DFT results

Within r²SCAN on r²SCAN+rVV10 geometries, one CH4 molecule in amorphous GeSe2 (at one cell's bottleneck, centred 2.13 Å from the nearest atom of the undisturbed glass, closest contact H to Se 2.56 Å) (remark: not checked against measurements; a learned potential made the glass) is found to have an ETS − E_gas for permeation (TS: highest point of the easiest path through the glass, gas: free-gas reference state) of 1.10 eV and a migration barrier from the lowest-energy site to the highest saddle point on the most favorable path through the glass of 1.06 eV.